DFT results

We ran AM05 on HfTiVN3 (P3m1) (biaxial ε∥ = -1.6%, (10-10) plane) and found that its average DOS within approximately ±0.2 eV of the Fermi level is 0.473 states/eV per atom, its strain energy Es is 9.068 meV atom⁻¹ and its mean in-plane stress σ∥ (positive = tensile) is -9.346 GPa.
When Cu6SeS5 (Cm) ((010) plane strained biaxially by -2.4%, remaining dimensions unchanged) is calculated with r2SCAN (remark: doubtful), the strain energy Es is 13.18 meV atom⁻¹.
We ran PBE on PtNi4 (C2/m) (ferromagnetic order) and found that its computed electronic band gap is 0.00 eV.
We ran PBEsol on Hf2ZrTi2N5 (I4/mmm) (biaxial ε∥ = -0.75%, (001) plane) and found that its lattice strain Δd/d0 of the (001) planes is 0.310 %.
When FePO3 (R3m) (biaxial ε∥ = -1%, (0001) plane) is calculated with PBEsol, the volume per atom is 12.4 Å³/atom.
We ran PBE+U on BaSr2Ni6O12 (P-6) and found that its length of lattice vector a is 9.408 Å and its cell parameter along the c axis is 3.129 Å.
When L10 MnPd (P4/mmm) is calculated with rSCAN (remark: doubtful: it includes the strain energy of another functional's geometry), the ΔHf is -0.50 eV/atom.
We ran PBEsol on rocksalt indium arsenide and found that its average DOS within approximately ±0.2 eV of the Fermi level is 0.576 states/eV per atom and its mean Fermi speed is 8.330 10⁵ m/s.